First-principles data

We ran r2SCAN on indium phosphide [F-43m, cubic] (stretched along [100] with all other stress components relaxed to a constant 2 GPa hydrostatic tension, stress and strain in excess of their hydrostatic values) and found that its relative change in volume ΔV/V0 under 1% tensile strain is 0.4 %, its relative change in volume ΔV/V0 under 2.5% tensile strain is 0.9 %, its relative change in volume ΔV/V0 under 5% tensile strain is 1.8 %, its relative change in volume ΔV/V0 under 7.5% tensile strain is 2.8 %, its relative change in volume ΔV/V0 under 10% tensile strain is 4.0 % and its relative change in volume ΔV/V0 under 12.5% tensile strain is 5.2 %.
We ran r2SCAN+rVV10 on V_O near the interfaces of SiO2 on the two polar faces of 4H-SiC (5.2 Å into the amorphous SiO2 from interface 1, the Si face, (0001), of 4H-SiC against SiO2, total charge 0, reaction: Si-Si + HF → Si-F + H-Si) (remark: one path at one site in one model; not checked against measurements) and found that its formation energy of the initial state from the neutral site and gas-phase HF is -0.42 eV, its energy at the top of the minimum-energy path relative to the unreacted neutral site and isolated HF is 1.03 eV and its final-state energy relative to the isolated neutral site and gas-phase HF is -2.71 eV.
We ran r2SCAN-D4//ωB97X-D3(BJ) on gaseous Mo(EtCp)(NO)⁻ (quartet, anion of: (ethylcyclopentadienyl)(nitrosyl)molybdenum) (remark: the doublet is spin-contaminated, so the true gap may differ much) and found that its doublet-state electronic energy with respect to the quartet state is 0.32 eV.
When the reactant complex of the gas-phase oxidative addition Pt(PF3)3 + Si2H6 → Pt(SiH3)2(PF3)3 (singlet) is calculated with PBE0-D3(BJ)//ωB97X-D3(BJ) (remark: not checked against measurements), the enthalpy at 298 K with respect to the infinitely separated reactants is -46.4 kJ/mol.
We ran r2SCAN+rVV10 on the band of the umbrella of CH3 bonded to N (mixed with the antisymmetric deformation of CH3 bonded to Si; 2 modes per cell) at the reacting site after the step N-H* + SiMe3(NMe2) → N-SiMe2(NMe2)* + CH4 on β-Si3N4(0001) with NH2 and NH coverages of 6.0 and 6.0 nm⁻² (1.5 nm² surface cell) (remark: not checked against measurements; the product may have lower forms) and found that its per-cell infrared absorption intensity for light polarized normal to the surface is 1.2 km/mol.
We ran HSE06 on V_O near the a-Al2O3/a-InGaZn4O7 interface (0.2 Å into the amorphous Al2O3 from interface 1, total charge 0, reaction: the O vacancy + H2 → 2 H on its cations) (remark: one path at one site in one model; not checked against measurements) and found that its Ea,fwd is 0.62 eV, its activation energy of the reverse reaction is 1.47 eV and its reaction energy is -0.84 eV.
We ran LAK on r2SCAN geometries on an In atom (bonded to 6 O; 2.66 Å from the defect) at interstitial H (charge -1; as a hydroxyl; nearest metals In at 2.6 Å, In at 2.7 Å, In at 2.7 Å, In at 2.8 Å and In at 2.9 Å) in In2O3 with an amorphous structure (remark: such values missed their lab check, which had only other elements; a learned potential made the glass; it may ionize in a larger cell; metals trap two of the electrons, and in HSE06 such forms are almost never as stable as charge +1) and found that its ¹¹⁵In quadrupolar coupling constant C_Q is 219 MHz.
When a two-atom system of uncharged Ar and Sr in free space (most stable electronic state found within the spin-unrestricted approach) is calculated with scalar-relativistic r2SCAN, the expectation value of the total spin-squared operator S² at r = 0.6 Å is 0.00, the expectation value of the total spin-squared operator S² at r = 0.7 Å is 0.00, the expectation value of the total spin-squared operator S² at r = 0.8 Å is 0.00, the expectation value of the total spin-squared operator S² at r = 0.9 Å is 0.00, the expectation value of the total spin-squared operator S² at r = 1 Å is 6.00 and the expectation value of the total spin-squared operator S² at r = 1.1 Å is 6.00.
We ran HSE06 on r2SCAN geometries on GaAs (F-43m) with C on 3.7% of the As sites (8.1×10²⁰ cm⁻³) (periodic array of neutral dopants, at the undoped r2SCAN lattice, no spin-orbit coupling) (remark: this method missed its lab check) and found that its energy upshift ΔE of the fundamental absorption edge is 0.221 eV, its m*_opt (holes) is 0.414 m0 and its bare plasma energy is 1.65 eV.
When ScIrGe [Pnma] (r2SCAN structure, axes b < a < c) is calculated with PBEsol, the ballistic-limit conductance per cross-sectional area, current crossing the (111) plane is 0.190 ×10¹⁵ S/m².
When the gas-phase reaction GaH2(iPr) → GaH3 + propene is calculated with CCSD(T)//PBE0-D3(BJ) (remark: the same calculation in ωB97M-V missed its lab check), the single-step barrier height in enthalpy at 298 K is 131.9 kJ/mol.
We ran PBEsol on Mg at the Σ11 (113)[1-10] symmetric tilt grain boundary in fcc Cu (one solute atom per 0.85 nm²) (remark: only its sign in r2SCAN was checked against measurements) and found that its Δ(2γ_int) per solute atom in the Rice-Wang model, solute at its most stable site on either fracture surface (negative = embrittling) is -0.60 eV.
When one Re atom on an ideal, vacancy-free InSe ML membrane (freestanding) is calculated with HSE06+rVV10 on r2SCAN+rVV10 geometries (remark: the same calculation in r2SCAN+rVV10 missed its lab check; a second code binds it more weakly), the E_sheet + E_free atom − E_sheet+atom at the most stable site is 3.59 eV.
When an O atom (bonded to 1 In and 2 Ga; 2.83 Å from the defect) at interstitial H (charge +1; as a hydroxyl; nearest metals In at 2.6 Å, In at 2.6 Å, In at 2.9 Å, In at 3.2 Å and Ga at 3.4 Å) in a-In-Ga-O (cation ratio In:Ga = 2:1) is calculated with r2SCAN (remark: such values missed their lab check; a learned potential made the glass), the ¹⁷O C_Q is 5.78 MHz and the electric-field-gradient (EFG) asymmetry η is 0.31.
We ran scalar-relativistic LDA on a two-atom system of uncharged Kr and Tc in free space (lowest electronic state found, relative to the separated-atom limit) (remark: not checked against measurements) and found that its two-body interaction energy at 1.3 Å separation is 51.04 eV, its two-body interaction energy at 1.4 Å separation is 33.46 eV, its two-body interaction energy at 1.5 Å separation is 21.83 eV, its two-body interaction energy at 1.6 Å separation is 14.18 eV, its two-body interaction energy at 1.8 Å separation is 5.848 eV and its two-body interaction energy at 2 Å separation is 2.238 eV.
We ran RPBE-D3//r2SCAN+rVV10 on HBr on a Si(100)-(2×1) slab whose dimer atoms each carry one F (undissociated, 0.85 molecules/nm²) (remark: not checked against measurements) and found that its adsorbate binding energy Eb (more negative = stronger binding) is -0.15 eV.
When substitutional Si on the Rh sublattice paired with a single Rh vacancy in rhodium silicide [Pnma, orthorhombic] is calculated with RPBE (remark: the same calculation in r2SCAN missed its lab check on diffusion in compounds), the E_f,eff (300 °C, stoichiometric composition) is 4.18 eV.
We ran r2SCAN+rVV10 on one CO2 molecule in amorphous SiO2 of low density (at one cell's bottleneck, in a ring of 9 Si and 9 O atoms, centred 2.81 Å from the nearest atom of the undisturbed glass, closest contact O to O 2.72 Å, at the transition state) (remark: the glass is a bond-switching model) and found that its 7th highest harmonic eigenfrequency of the guest with the glass immobilised is 80 cm-1 and its 8th highest harmonic eigenfrequency of the guest with the glass immobilised is 70 cm-1.
We ran RPBE//r2SCAN+rVV10 on the reaction HF(g) → HF(surface, split or whole) on rearranged F-bearing amorphous HfO2 surface at an adsorbed HF coverage of 0.8 nm⁻² (1.20 nm² supercell) (remark: not checked against measurements; one patch of a glass that a learned potential made) and found that its average reaction energy from zero to this coverage is -0.32 eV.
When an In atom (neighbours O at 2.03, 2.10, 2.14, 2.24 and 2.35 Å; nearest metal In at 2.83 Å; 2.26 Å from the defect) at an O vacancy (charge +1; the missing O was bonded to 3 In; nearest metals In at 1.8 Å, In at 2.3 Å, In at 2.7 Å, In at 3.8 Å and In at 3.9 Å) in In-Ga-Zn oxide (amorphous, 4:1:1 metal atomic ratio) is calculated with HSE06 on r2SCAN geometries (remark: not checked against measurements; a learned potential made the glass; it may ionize in a larger cell; this method's Ga and In couplings were 30 to 70% too small in two measured radicals; the isotropic part lacks core polarization; this form is never the stable one in HSE06), the a_iso(¹¹⁵In) is 1386 MHz, the principal value of A(¹¹⁵In) with the smallest magnitude is 1347 MHz, the principal ¹¹⁵In hyperfine coupling constant of intermediate magnitude is 1349 MHz and the principal hyperfine parameter Aii of ¹¹⁵In (largest in magnitude) is 1462 MHz.
We ran r2SCAN+rVV10 on a surface Si atom (bonded to 4 Ni and Si, and to C of the adsorbate; level with the adsorbate-free surface's top heavy atom; one of 2 alike) beside reacted GaMe3 (split into CH3Ga (on Ni and Si) and 2 × CH3 (on Si)) on bare NiSi(010), in the setting Pnma, whose b is the shortest axis (coverage 0.89 per nm²) (remark: the thin slab distorts; the surface is metastable, as it has a lower form; other products may be lower) and found that its minimum bond distance r_min(Si–Ni) is 2.29 Å, its distance from Si to its farthest bonded Ni neighbor is 2.40 Å, its bond distance R(Si–Si) is 2.52 Å and its Si–C bond length to the adsorbate is 1.90 Å.
We ran PBEsol on rescaled r2SCAN geometries on the Al-F complex (substitutional Al and off-center substitutional F on two Mo sites) in molybdenum [Im-3m, cubic] (108-site supercell, pair separation 1.99 Å, lattice-site separation 2.73 Å, 1 common host neighbor, F coordinated by 3 Mo) (remark: the same calculation in r2SCAN missed its lab check on indium's pairs in Cu and Ag; may include binding to the vacancy beside F; may not be converged with the k-mesh) and found that its Eb (positive if bound) is 0.222 eV.
When a Pt-on-Ga substitution in IGZO [P2/m, monoclinic] (Ga and Zn ordered in rows, charge +1, atom: Ga with 5 O at 1.89 to 2.19 Å, 3.2 Å from the defect) is calculated with HSE06 ΔSCF on r2SCAN geometries (remark: such values missed their lab check, which had only other elements), the Ga 2p core-level binding energy shift from the defect-free crystal is 0.67 eV.
When CN on Si-terminated t-WSi2(112) (supercell area of 1.24 nm²) is calculated with RPBE//rev-vdW-DF2 (remark: not checked against measurements), the average formation energy per adsorbate at a coverage of 0.8 nm⁻², relative to gas-phase CH4, NH3 and H2 is 2.48 eV and the average formation energy per adsorbate at a coverage of 3.2 nm⁻², relative to gas-phase CH4, NH3 and H2 is 2.70 eV.
We ran rev-vdW-DF2//r2SCAN+rVV10 on the reaction Ru(PhEt)(Et-chd) → Ru(PhEt)* + Et-chd* (Ru(PhEt)(Et-chd) = (1-ethyl-1,4-cyclohexadiene)(ethylbenzene)ruthenium) at a full inhibitor layer of 3-hexyne (bound by hexyne → C6H9* + ½ H2; 3.2 per nm²), less one molecule per cell, on clean Ru(0001) surface (surface cell area 1.57 nm²) (remark: not checked against measurements; from a constrained structure, not a true saddle) and found that its ΔE‡ relative to the separated reactants is 4.24 eV, its reaction barrier from the adsorbed state is 4.82 eV and its TS energy on the inhibited surface relative to that on the uninhibited surface, each at its best site is 5.90 eV.
When a vacancy on the Si sublattice in titanium disilicide [Fddd, orthorhombic] (lattice parameters ordered a < b < c) is calculated with PBEsol + defect scattering theory (remark: not checked against measurements), the isotropic average of the dilute-limit defect resistivity per at.% is 28.5 μΩ cm per at.%.
When an In atom (bonded to 6 O; 3.94 Å from the defect) at interstitial H (charge -1; as H on metal; nearest metals In at 1.8 Å, In at 2.0 Å, In at 2.9 Å, In at 2.9 Å and In at 3.0 Å) in a-In-Zn-O (cation ratio In:Zn = 1:1) is calculated with LAK on r2SCAN geometries (remark: such values missed their lab check, which had only other elements; a learned potential made the glass; usually not the lowest form at this charge), the ¹¹⁵In quadrupolar coupling constant C_Q is -168 MHz.
When a Zn atom (bonded to 5 O; 3.00 Å from the defect) at interstitial H (charge -1; as H on metal; nearest metals Zn at 1.7 Å, In at 2.0 Å, In at 2.6 Å, Zn at 3.0 Å and Ga at 3.1 Å) in In-Ga-Zn oxide (amorphous, 1:2:1 metal atomic ratio) is calculated with HSE06 on r2SCAN geometries (remark: such values missed their lab check; a learned potential made the glass; usually not the lowest form at this charge), the C_Q(⁶⁷Zn) is -18.4 MHz.
When a two-atom system of uncharged K and Pd in free space (lowest state found, impact parameter b = 0, vs. Ecm) is calculated with scalar-relativistic r2SCAN (remark: not checked against measurements), the closest-approach distance at 1 eV is 1.833 Å, the closest-approach distance at 3 eV is 1.711 Å, the closest-approach distance at 10 eV is 1.517 Å, the closest-approach distance at 30 eV is 1.296 Å, the closest-approach distance at 100 eV is 1.031 Å and the closest-approach distance at 300 eV is 0.806 Å.
We ran ωB97M-V//ωB97X-D3(BJ) on the appearance of La⁺ from gas-phase LaS under electron impact (co-products: S + 2 e⁻) (remark: not checked against measurements; an atom's spin-orbit lowering may be too small) and found that its thermochemical threshold at 0 K is 11.11 eV.
We ran PBEsol on an ordered alloy with boron at a site fraction x = 1/8 on the gallium sublattice of gallium arsenide [F-43m, cubic] (Ga7BAs8 (F-43m), uncharged cell) and found that its average lattice parameter a referred to the host unit cell is 5.555 Å.
We ran rev-vdW-DF2//r2SCAN+rVV10 on the removal of one surface atom as H2O(g) on pristine MgO(100) after adsorption of 5.7 HBr/nm² (1.41 nm² supercell) (remark: not checked against measurements; a rebuilt layer, which a real surface needn't reach; an upper bound) and found that its minimum removal energy over the sites sampled, any ligands coming from the surface is 1.89 eV.